α-Al2O3 (space group R-3c), Fe on Al's site, charge 0, spin 5/2, about C3 symmetry, nucleus: Fe with 6 O at 1.92 to 2.07 Å, part of the defect and with the most spin by PBEsol on HSE06 geometries (remark: transition-metal guests' couplings missed their lab check; the orbital term is left out, and may be large) → isotropic ⁵⁷Fe hyperfine coupling a -16.2 MHz, axial ⁵⁷Fe hyperfine coupling b (A∥ = a + 2b) -0.12 MHz
C substituting for Si at the Σ3 (112)[1-10] symmetric tilt grain boundary in fluorite CoSi2, 2.89 solutes per nm² of boundary by r²SCAN + Landauer transport (remark: this method missed its lab check on pure metals' clean boundaries; the solute changed the boundary's structure; may not be converged) → specific resistance added to the clean boundary's 0.99 fΩ m², specific resistance 2.70 fΩ m², mean electron reflection probability 68.7 %, Landauer conductance per area 0.2543 ×10¹⁵ S/m²
ruthenium interstitial in amorphous Ta2O5, in the +1 charge state, mean over the most stable site of each cell by DFT-r2SCAN (remark: this method missed its lab check; a learned potential made the glass) → distance from Ru to its nearest atom 2.01 Å
clean Ru(0001), N atom (bonded to 3 F, and to Ru of the surface) of intact adsorbed NF3, adsorbed at an areal density of 0.99/nm² by r²SCAN+rVV10 (remark: at best metastable, as a reacted form is lower) → bond length N-F 1.41 Å, bond length N-Ru (to the surface) 2.04 Å, height above the adsorbate-free surface's top heavy atom 2.2 Å
gaseous HfClBr2, name: dibromochlorohafnium by binary-encounter-Bethe (BEB) theory on Hartree-Fock orbitals with an ωB97M-V threshold (remark: not checked against measurements; Hartree-Fock's electronic state may differ from DFT's) → electron-impact ionization rate coefficient (Maxwellian electrons, kT = 2 eV) 5e-16 m³/s, electron-impact ionization rate coefficient (Maxwellian electrons, kT = 3 eV) 3.8e-15 m³/s, electron-impact ionization rate coefficient (Maxwellian electrons, kT = 5 eV) 2.3e-14 m³/s, electron-impact ionization rate coefficient (Maxwellian electrons, kT = 10 eV) 1.1e-13 m³/s
gas-phase abstraction Ir(acac)(CO)2 + NH2 → Ir(CH3C(O)CHC(CH2)O)(CO)2 + NH3, acac: acetylacetonate by ωB97M-V//ωB97X-D3(BJ) → Eckart tunneling factor at the highest transition state (100 °C) 8.2, Eckart tunneling factor at the highest transition state (200 °C) 3.6, Eckart tunneling factor at the highest transition state (300 °C) 2.4, Eckart tunneling factor at the highest transition state (400 °C) 1.9
D022 HfGa3 (space group I4/mmm) by PBEsol + Boltzmann transport (remark: the same calculation in r2SCAN missed its lab check) → electron mean free path at 295 K, as ρλ over the phonon-limited resistivity (along a) 13.2 nm, electron mean free path at 295 K, as ρλ over the phonon-limited resistivity (along c) 13.5 nm, current-weighted electron mean free path at 295 K (along a) 14.0 nm, current-weighted electron mean free path at 295 K (along c) 14.0 nm
a-HfO2 slab with 6.7 surface OH per nm², H2O adsorbed on a full inhibitor layer of methanesulfonic acid (bound by MeSO3H + OH* → CH3SO3* + H2O; 4.2 per nm²), supercell area of 1.19 nm² by HSE06-D3(BJ)//r²SCAN+rVV10 (remark: r2SCAN+rVV10 missed its lab check on layers' densities and losses; one patch of a glass that a learned potential made) → molecular adsorption energy (negative if bound) -0.85 eV
tetragonal molybdenum disilicide (space group I4/mmm), free-standing wire, 1.65 nm across and running along [100],, 51 atoms per unit cell, composition Mo17Si34, T = 300 K, transport along the wire axis, projected onto atomic spheres by DFT-r2SCAN (remark: magnetic here, unlike the bulk, perhaps spuriously; functionals differ widely on its moments; its moments gain little, and may vanish with more k-points; another spin state competes; the k-mesh may miscount a channel) → share of the ballistic conductance (on the undercoordinated atoms) 77.0 %
reaction Rh(Me-amd)(CO)2(g) + NH3(g) → Rh(s) + 3 HCN(g) + 2 CO(g) + 5/2 H2(g) + CH4(g), Me-amd: N,N'-dimethylacetamidinate by optB88-vdW//rev-vdW-DF2 (remark: this method missed its lab check, putting depositions too far uphill) → electronic reaction energy 5.70 eV, reaction free energy with each gas at 1 bar (200 °C) 0.52 eV, reaction free energy with each gas at 1 bar (300 °C) -0.37 eV, reaction free energy with each gas at 1 bar (400 °C) -1.26 eV
underdense amorphous InGaZnO4 of density 5.53 g/cm³, O atom (bonded to 2 In and 2 Zn; 3.37 Å from the defect) at an O vacancy (charge +2; the missing O was bonded to 3 In and 1 Ga; nearest metals In at 1.7 Å, Ga at 2.5 Å, In at 2.5 Å, In at 2.6 Å and Zn at 3.0 Å) by DFT-r2SCAN (remark: such values missed their lab check; a learned potential made the glass; includes a lasting rearrangement of the glass; the sign means little, as η is near 1) → quadrupole coupling C_Q of ¹⁷O 2.31 MHz, field-gradient asymmetry η 0.95
HfF4(100), reaction Hf(HCOO)* + F* + HCOOH(g) → Hf(HCOO)2* + HF(g) at a top Hf atom (originally bonded to 6 F), cell area 1.52 nm² by ωB97M-V//r²SCAN+rVV10 (remark: not checked against measurements) → reaction energy of the ligand's uptake -0.32 eV
wurtzite-structure ZnO with 8.33% of its cation sites occupied by Ca, (0001)-oriented film at 0% biaxial strain, single Zn44Ca4O48 special quasirandom structure by DFT (LDA) (remark: not checked against measurements) → static permittivity perpendicular to c (at fixed strain) 9.00, static permittivity along c (at fixed strain) 10.04
H–Si(100)(2×1) with one Si–H bond per dimer atom, band of the umbrella of CH3 bonded to Si (3 modes per cell) at the reacting site after the step Si-H* + SiMe3Cl → Si-SiMe3* + HCl, simulation cell of 1.2 nm² by r²SCAN+rVV10 (remark: the product may have lower forms) → harmonic wavenumber (intensity-weighted mean) 1255 cm-1, harmonic wavenumber with D in place of H 993 cm-1
reaction Ti(CH3)Cl3* + Al* → Ti(CH3)Cl2* + AlCl* on Al-terminated γ-TiAl(110) by harmonic transition-state theory on rev-vdW-DF2 (remark: this method missed its lab check on barriers) → log10 of the forward rate constant in s⁻¹ (200 °C, per site at unit coverages) 10.3, log10 of the forward rate constant in s⁻¹ (300 °C, per site at unit coverages) 10.7, log10 of the forward rate constant in s⁻¹ (400 °C, per site at unit coverages) 11.0, log10 of the backward rate constant in s⁻¹ (300 °C, per site at unit coverages) 6.6
first transition state in the aqueous oxidation of the Ge-Si bond of Ge(OH)3-SiH3 (a cluster model of SiGe) by H2O2, 3 further explicit waters, etchant at 1 mol/L, multistep oxidation; at this point: Si-O forms and 2 H transfers by ωB97M-V/SMD//B3LYP-D4 → Ge-Si Wiberg bond order (bond to the leaving group) 0.85, intrinsic atomic orbital charge on the central Ge 1.27 e, intrinsic atomic orbital charge on the leaving Si 0.55 e
gas-phase dissociative ionization e⁻ + MnCp → Mn⁺ + Cp + 2 e⁻ by CCSD(T)//ωB97X-D3(BJ) (remark: not checked against measurements) → thermochemical threshold energy at 0 K 9.94 eV
aqueous [Ru(OH)2(H2O)4]⁺, octahedral, doublet by B3LYP-D4/C-PCM with no outer waters → highest harmonic wavenumber 3808 cm-1
Ir(C2H4)_ad → Ir_ad + C2H4_ad on Zn/Ir(111) (9.7 preadsorbed Zn atoms/nm²), A = 1.03 nm² by RPBE//rev-vdW-DF2 (remark: this method puts whole depositions too far uphill) → reaction energy (each species adsorbed separately) 1.40 eV
free-standing (100) slab of polar orthorhombic (Pca21) Hf0.5Zr0.5O2 with 6 cation layers, alternating hafnium and zirconium planes, polar along c, oxygen atoms added in peroxide form, 2 for every 26 Å² of each face by r²SCAN on r²SCAN+rVV10 geometries (remark: not checked against measurements) → surface energy (mean of both faces, relative to the crystal and free O2 at 0 K) 2.12 J/m², energy relative to the bulk monoclinic (P21/c) phase and free O2 at 0 K 617.1 meV per cation, energy of the crystal that it was cut from relative to the bulk monoclinic (P21/c) phase 54.6 meV per cation, energy change from the bare film (per O added as a peroxide, taking up O2, negative if favorable) 0.413 eV, vacuum level at the polarization's positive face minus that at its negative face -0.15 eV
the gas-phase dissociative ionization e⁻ + InMe3(NCMe) → InMe3⁺ + MeCN + 2 e⁻, NCMe: acetonitrile by ωB97M-V//ωB97X-D3(BJ) (remark: not checked against measurements) → thermochemical threshold energy at 0 K 8.52 eV
amorphous In-Ga-Zn-O (In:Ga:Zn = 10:1:1), O atom (bonded to 3 In and 1 Ga; 3.23 Å from the defect) at an O vacancy (charge 0; the missing O was bonded to 3 In; nearest metals In at 1.8 Å, In at 1.8 Å, In at 3.0 Å, In at 3.2 Å and In at 3.5 Å) by DFT-r2SCAN (remark: such values missed their lab check; a learned potential made the glass) → quadrupole coupling C_Q of ¹⁷O -2.30 MHz, field-gradient asymmetry η 0.61
clean Mo(110), band of the skeletal bend at S bonded to C and three Mo (mixed with the Mo-S stretch of S bonded to C and three Mo; skeletal bend at Mo bonded to 10 Mo and S; one mode per cell) at the reacting site after the step EtSH → SEt* + H* (EtSH dissociates at a bond to H), simulation cell of 1.1 nm² by r²SCAN+rVV10 (remark: not checked against measurements; the product may have lower forms) → infrared intensity (per cell, field normal to the surface) 0.0 km/mol
ZrO2:Ca (Pca2₁, 3.12% cation-site substitution, 1.56% of O sites vacant for charge balance), biaxially strained (-2%) (001) film, single Zr31CaO63 SQS, coherent polarization reversal through the tetragonal structure by DFT-r2SCAN (remark: the same calculation in r2SCAN+rVV10 missed its lab check; real films switch at far lower fields) → intrinsic coercive field from the path's steepest slope (forward) 8.0 MV/cm, intrinsic coercive field from the path's steepest slope (backward) 5.7 MV/cm
Pca2_1 ZrO2:(Y,Ga) with 3.12% Y and 3.12% Ga on the cation sublattice and 1.56% charge-compensating V_O on the O sublattice, no applied stress, one quasirandom Zr30YGaO63 supercell, single-domain homogeneous reversal, Pbcm-mediated, O crossing from one side of the cation planes to the other by DFT-PBEsol (remark: not checked against measurements) → switching barrier 121.9 meV per formula unit, energy of the reversed state relative to the start, with the dopants left in place 2.6 meV per formula unit, spontaneous polarization (half the charge switched along c) 67.5 μC/cm²
displacement of one H2O from aqueous [In(H2O)6]³⁺ by H2P2O7²⁻ to form [In(H2P2O7)(H2O)5]⁺, ligand, in any protonation state: pyrophosphate by ωB97M-V/SMD//B3LYP-D4 with 12 explicit outer waters (remark: this method missed its lab check; the method's mean absolute error on like measurements is 1.8 log units) → log10 of the binding constant at 25 °C 5.3, standard Gibbs energy of reaction at 25 °C -30.2 kJ/mol
wz-AlN:Zn,V with 4.17% Zn and 2.08% V as percentages of all cation sites, fully relaxed, single Al45Zn2VN48 SQS by HSE06 on r²SCAN+rVV10 geometries (remark: this method missed its lab check) → calculated band gap (counting any defect levels) 2.66 eV
amorphous In-Ga-Zn-O (In:Ga:Zn = 5:1:3), In atom (bonded to 5 O; 2.07 Å from the defect) at an O vacancy holding one H (charge +1; as H on metal; the missing O was bonded to 3 In and 1 Zn; nearest metals Zn at 1.6 Å, In at 2.1 Å, In at 2.6 Å, Zn at 3.0 Å and In at 3.0 Å) by DFT-r2SCAN (remark: such values missed their lab check, which had only other elements; a learned potential made the glass; the sign means little, as η is near 1) → quadrupole coupling C_Q of ¹¹⁵In 183 MHz, field-gradient asymmetry η 0.98
clean W(110), reaction [C5H4N]* + Mo(PhEt)2 → [C5H4N]Mo(PhEt)* + PhEt (Mo(PhEt)2 = bis(ethylbenzene)molybdenum) at a full inhibitor layer of pyridine (bound by pyridine → C5H4N* + ½ H2; 4.7 per nm²), supercell area of 1.48 nm² by rev-vdW-DF2//r²SCAN+rVV10 (remark: not checked against measurements; from a constrained structure, not a true saddle) → activation barrier (from the adsorbed state) 5.08 eV
W substituting for Ru at the Σ3 (112)[1-10] symmetric tilt grain boundary in RuAl with the CsCl structure, Γ = 1/0.87 atoms/nm² by RPBE (remark: not checked against measurements) → Rice-Wang change in the work of separation per solute atom (negative if embrittling) (solute at its most stable site on either fracture surface) -0.60 eV
α-cristobalite SiO2(101) with 4.9 single silanols per nm², F atom (bonded to Ge; accepting an H bond from O; one of 3 alike) of intact adsorbed GeF4, coverage 0.61 per nm² by r²SCAN on r²SCAN+rVV10 geometries (remark: at best metastable, as a reacted form is lower) → Bader charge of F (ground state) -0.71 e, Bader charge of F (with the core hole, counting its charge) 0.03 e, adsorbate's gain of Bader electrons with the core hole (which overstates the charge transfer) 0.11, range of the initial-state F 1s shifts over the like atoms (highest less lowest) 0.34 eV
Cu (space group Fm-3m), free-standing 0.76 nm thick (110) film, 6 atomic layers, with 5.5 Cl atoms/nm² adsorbed in an ordered layer on the top face, 300 K, current along [001] by RPBE on rescaled r²SCAN geometries (remark: not checked against measurements) → ballistic conductance per width 8.00 G₀/nm, ballistic conductance per cross-sectional area 0.796 ×10¹⁵ S/m², ratio to the bulk's ballistic conductance per area 0.757, ratio to the bulk's conductivity (at the same constant relaxation time) 0.578, ratio to the clean film's ballistic conductance (along the same crystal direction) 0.813